Simulation summary

Sr2LaTaO6 (No. 14), Ta(La)⁰, supercell size: 40 atoms
functional: r²SCAN
average displacement of first-nearest-neighbor atoms away from the defect site: -0.298 Å
largest displacement magnitude among host-lattice atoms: 0.460 Å

AuTlS2 (No. 127)
functional: GGA-PBEsol
ΔHf: -0.18 eV atom⁻¹

ordered Hf0.5Ti0.5PtSe4 (No. 5), nanosheet, thickness of 2 layers
functional: rev-vdW-DF2
remark: doubtful: the k-points may have missed a band edge, or a crossing of bands
conduction band minimum below the vacuum level: 5.00 eV

scandium monogermanide (No. 62), Sc(i)⁰, 32-atom simulation cell, Sc-rich chemical potentials
functional: HSE
remark: doubtful: it includes the strain energy of another functional's geometry
defect formation enthalpy ΔHf: 5.15 eV